Calculated properties

PtPdSi4 (R-3m), at the lattice parameters of PtPdNi4 by PBE => average DOS within approximately ±0.2 eV of the Fermi level 0.370 states/eV per atom
BiSbSe3, free-standing 2D crystal by LDA (remark: doubtful) => electron affinity (EA) 5.09 eV